compound & symmetry & functional & result \\
\hline
Y$_2$RuRhGa & Imm2 & r2SCAN meta-GGA & mean net atomic charge of Y from Bader analysis 1.61 e; mean net atomic charge of Ru from Bader analysis -1.55 e; mean net atomic charge of Rh from Bader analysis -1.54 e; mean net atomic charge of Ga from Bader analysis -0.14 e \\
Ca2NiCu3Sb4 & P-4m2 & r2SCAN meta-GGA & mean net atomic charge of Ca from Bader analysis 1.44 e; mean net atomic charge of Ni from Bader analysis -0.29 e; mean net atomic charge of Cu from Bader analysis -0.20 e; mean net atomic charge of Sb from Bader analysis -0.50 e \\
Mg$_2$Ni$_3$Sn & P6$_3$/mmc & r2SCAN meta-GGA & mean net atomic charge of Mg from Bader analysis 1.58 e; mean net atomic charge of Ni from Bader analysis -0.91 e; mean net atomic charge of Sn from Bader analysis -0.42 e \\
Y$_4$Mg$_3$Ni & P4/mmm & r2SCAN meta-GGA & mean net atomic charge of Y from Bader analysis 1.10 e; mean net atomic charge of Mg from Bader analysis -0.77 e; mean net atomic charge of Ni from Bader analysis -2.09 e \\
C7H10CuF6NS2 & C2/c & r²SCAN+rVV10 & mean net atomic charge of N from Bader analysis -1.27 e; mean net atomic charge of H from Bader analysis 0.04 e; mean net atomic charge of Cu from Bader analysis 0.74 e; mean net atomic charge of C from Bader analysis 0.61 e; mean net atomic charge of S from Bader analysis -0.03 e; mean net atomic charge of F from Bader analysis -0.68 e \\
BaCuAgSb$_2$ & P4/nmm & r²SCAN+rVV10 & mean net atomic charge of Ba from Bader analysis 1.28 e; mean net atomic charge of Cu from Bader analysis -0.13 e; mean net atomic charge of Ag from Bader analysis -0.16 e; mean net atomic charge of Sb from Bader analysis -0.49 e \\
LiGdOS & P4/nmm & r2SCAN meta-GGA & mean net atomic charge of Li from Bader analysis 0.87 e; mean net atomic charge of Gd from Bader analysis 2.09 e; mean net atomic charge of O from Bader analysis -1.35 e; mean net atomic charge of S from Bader analysis -1.61 e \\
MgAg4Ga3 & C2/m & r2SCAN meta-GGA & mean net atomic charge of Mg from Bader analysis 1.58 e; mean net atomic charge of Ag from Bader analysis -0.37 e; mean net atomic charge of Ga from Bader analysis -0.04 e \\
VCuSn$_2$ & P4/nmm & r2SCAN meta-GGA & mean net atomic charge of V from Bader analysis 0.86 e; mean net atomic charge of Cu from Bader analysis -0.30 e; mean net atomic charge of Sn from Bader analysis -0.28 e \\
Na$_4$SeS & I4$_1$/amd & r²SCAN+rVV10 & mean net atomic charge of Na from Bader analysis 0.83 e; mean net atomic charge of Se from Bader analysis -1.64 e; mean net atomic charge of S from Bader analysis -1.66 e \\
Sc$_2$HfGa$_9$ & P4/mmm & r2SCAN meta-GGA & mean net atomic charge of Sc from Bader analysis 1.40 e; mean net atomic charge of Hf from Bader analysis 1.31 e; mean net atomic charge of Ga from Bader analysis -0.46 e \\
LaGa$_2$Al$_3$ & C2/m & r2SCAN meta-GGA & mean net atomic charge of La from Bader analysis 1.39 e; mean net atomic charge of Ga from Bader analysis -1.56 e; mean net atomic charge of Al from Bader analysis 0.58 e \\
Hf$_2$TiPd$_3$ & Cmmm & r2SCAN meta-GGA & mean net atomic charge of Hf from Bader analysis 1.65 e; mean net atomic charge of Ti from Bader analysis 1.16 e; mean net atomic charge of Pd from Bader analysis -1.48 e \\
Y$_6$CoBr$_{10}$ & P$\bar{1}$ & r²SCAN+rVV10 & mean net atomic charge of Y from Bader analysis 1.74 e; mean net atomic charge of Co from Bader analysis -2.85 e; mean net atomic charge of Br from Bader analysis -0.76 e \\
Sr$_2$RuN$_3$ & C2/c & r2SCAN meta-GGA & mean net atomic charge of Sr from Bader analysis 1.47 e; mean net atomic charge of Ru from Bader analysis 1.20 e; mean net atomic charge of N from Bader analysis -1.38 e \\
MoMn2GeN & P4/mbm & r2SCAN meta-GGA & mean net atomic charge of Mo from Bader analysis 0.78 e; mean net atomic charge of Mn from Bader analysis 0.76 e; mean net atomic charge of Ge from Bader analysis -0.69 e; mean net atomic charge of N from Bader analysis -1.61 e \\